crystal  system  functional  remark  infrared intensity I⊥ (per cell, field perpendicular to the surface plane) [km/mol]
α-cristobalite SiO2(101) with 4.9 single silanols per nm²  band of the bend of CH bonded to two C and Hf (mixed with the C-C stretch of CH bonded to two C and Hf; the highest in wavenumber of 5 such; 4 modes per cell) at the reacting site after the step O-Hf(C5H5)2Cl* + H2O → O-Hf(C5H5)2(OH)* + HCl (earlier: HfCp2Cl2 binds at O-H and loses Cl as HCl), 1.6 nm² cell  rev-vdW-DF2  not checked against measurements; the product may have lower forms  2.4
bare buckled-dimer Si(100)-p(2×2) surface  band of the C-H stretch of CH bonded to two C and Hf (5 modes per cell) at the reacting site after the step HfCp(NMe2)3 → Hf(C5H5)(NMe2)2* + NMe2*, slab model with a cell area of 1.2 nm²  r2SCAN+rVV10  not checked against measurements; the product may have lower forms  4.6